As4CrMo (P-6m2) (superlattice period 1 + 1) was studied in r2SCAN meta-GGA, where its crystal density equals 6.820 g/cc, its ⟨d_NN⟩ equals 2.435 Å, its a-axis length equals 3.428 Å, its c lattice constant equals 10.71 Å, its mean interatomic distance between chromium and its 6 nearest neighbouring atoms equals 2.420 Å and its mean interatomic distance between molybdenum and its 6 nearest neighbouring atoms equals 2.508 Å. Mn2Cu5Ni5 (Pmc21) (2 + 2 superlattice) was studied in MACE-MPA-0 (machine-learned potential), where its volume per atom equals 11.8 Å^3/atom. Within rSCAN, NbWB4 (R3m) (1 + 1 superlattice) (remark: doubtful: it includes the strain energy of another functional's geometry) is found to have a formation enthalpy of -0.51 eV atom⁻¹. Within r2SCAN meta-GGA, KNaTe (P4/nmm) is found to have a formation enthalpy of -1.21 eV atom⁻¹. Bi2GaGe2InSe2 (P3m1) (superlattice period 1 + 1) was studied in B3LYP (remark: doubtful: the result may owe much to the strain of another method's geometry), where its theoretical energy gap equals 1.05 eV. LaMn2 (Fd-3m) was studied in DFT-LDA (remark: not the ground state), where its density of states within about 0.4 eV of the Fermi energy equals 1.414 states/eV per atom, its spin polarisation in the vicinity of the Fermi level equals 9.00 %, its largest single-site spin moment (m_max) equals 1.506 Bohr magnetons, its E_MAE (easy axis > 0) equals 0.000 meV/atom, its MAE density (easy axis if positive) equals 0.000 MJ/m³ and its M_orb for the most magnetic atomic species equals -0.008 Bohr magnetons. Within r2SCAN+D3(BJ), ZrTiTe4 (C2/m) is found to have a formation enthalpy of -0.93 eV atom⁻¹. As2Ga3InNP (Pmm2) (superlattice period 1 + 1) was studied in PET-OMat-S (machine-learned potential), where its formation enthalpy equals -0.15 eV atom⁻¹. BaCa2OSn (P4/mmm) was studied in r2SCAN meta-GGA, where its volume per atom equals 26.3 Å^3/atom. AgAuLa2O4 (P2) (superlattice period 2 + 2) was studied in HSE06 hybrid DFT, where its mean interatomic distance between gold and its 2 nearest neighbouring atoms equals 2.041 Å and its mean interatomic distance between silver and its 2 nearest neighbouring atoms equals 2.125 Å. BNNb4P2 (P-3m1) (superlattice period 1 + 1) was studied in PET-OMat-S (machine-learned potential), where its formation enthalpy equals -0.84 eV atom⁻¹. A sheet of Sb2S2Te (two layers, turned 180°, S over S) was studied in HSE12s, where its theoretical smallest valence-to-conduction band gap at the same k-point equals 1.496 eV. Co3Pt (Pmmn) was studied in PET-OMat-S (machine-learned potential), where its volume per atom equals 12.1 Å^3/atom. N2NbTa (Pmma) (superlattice period 1 + 1) was studied in PET-OMat-S (machine-learned potential), where its shear modulus (VRH average) equals 177.8 GPa, its polycrystalline Young's modulus (Hill) equals 453.6 GPa, its ν_H equals 0.276, its longitudinal wave speed c_L in a polycrystal equals 7.048 km/s, its v_t (polycrystal) equals 3.920 km/s and its Debye temperature derived from elastic moduli equals 587.4 K. GeIr3Si (P2/m) (superlattice period 1 + 1) was studied in DFT (PBEsol), where its formation enthalpy equals -0.39 eV atom⁻¹. Within rev-vdW-DF2, BNiPd (P4/mbm) (superlattice period 1 + 1) is found to have a density of states within about 0.4 eV of the Fermi energy of 0.569 states/eV per atom. Ag2LiSb2Yb (P-3m1) was studied in HSE06 hybrid DFT, where its density of states within about 0.4 eV of the Fermi energy equals 0.350 states/eV per atom. Within r2SCAN meta-GGA, CaH6MgSr (P-3m1) (superlattice period 2 + 2) is found to have a volume per atom of 11.2 Å^3/atom. Br2Cl2Li2Mn (Pmm2) (superlattice period 2 + 2) was studied in DFT (PBEsol), where its volume per atom equals 21.0 Å^3/atom. A sheet of Te2As2S (two layers, parallel, Te over Te) was studied in rVV10, where its theoretical smallest valence-to-conduction band gap at the same k-point equals 0.919 eV. Within DFT-LDA, AsLiSSe (Pm) (remark: doubtful: the gap is so narrow that the bands may be inverted) is found to have a hole effective mass m_h* harmonically averaged over directions of 0.095 m_e. Sc3Zr (P21/m) was studied in r2SCAN meta-GGA (remark: doubtful: the average over energy may be far from the value at the Fermi level itself, and can even change the other way), where its density of states within about 0.4 eV of the Fermi energy equals 1.444 states/eV per atom. Within DFT-LDA, BiO4Sb (I41/a) is found to have a hole effective mass m_h* harmonically averaged over directions of 1.374 m_e. Au2Cr3V3 (R-3) (superlattice period 2 + 2) was studied in DFT (PBEsol), where its crystal density equals 11.01 g/cc, its ⟨d_NN⟩ equals 2.396 Å, its a-axis length equals 6.671 Å, its c lattice constant equals 16.50 Å, its mean interatomic distance between vanadium and its 14 nearest neighbouring atoms equals 2.765 Å and its mean interatomic distance between chromium and its 14 nearest neighbouring atoms equals 2.738 Å. Within r2SCAN meta-GGA, C2Cu3Ni3 (R-3) (superlattice period 2 + 2) is found to have a formation enthalpy of 0.30 eV atom⁻¹. SSeTa (R3m) (superlattice period 4 + 4) was studied in r2SCAN+D3(BJ), where its volume per atom equals 20.7 Å^3/atom. Li2MnBr4 (Cmmm) was studied in r2SCAN meta-GGA, where its magnetization M equals 0.71 μ_B/atom. Cs2NiPdSe4Tl2 (Pmn21) (superlattice period 2 + 2) was studied in r2SCAN-L (remark: doubtful), where its hole effective mass m_h* harmonically averaged over directions equals 1.970 m_e. Within r2SCAN meta-GGA, AuCu2PdSn2 (P4/nmm) (superlattice period 2 + 2) is found to have a crystal density of 10.68 g/cc, a ⟨d_NN⟩ of 2.661 Å, an a-axis length of 3.977 Å, a c lattice constant of 13.13 Å, a mean interatomic distance between gold and its 9 nearest neighbouring atoms of 2.748 Å and a mean interatomic distance between palladium and its 9 nearest neighbouring atoms of 2.722 Å. GeIr2Sn (P-6m2) (superlattice period 1 + 1) was studied in PET-OMat-S (machine-learned potential), where its formation enthalpy equals -0.21 eV atom⁻¹. Within DFT (PBEsol), CoFe2Mn (P4/mmm) (superlattice period 1 + 1) is found to have a formation enthalpy of 0.06 eV atom⁻¹. Within DFT (PBEsol), CoMnNi2 (P4/mmm) is found to have an a-axis length of 3.451 Å, a c lattice constant of 3.551 Å, a crystal density of 9.084 g/cc, a ⟨d_NN⟩ of 2.440 Å and a mean interatomic distance between manganese and its 12 nearest neighbouring atoms of 2.464 Å.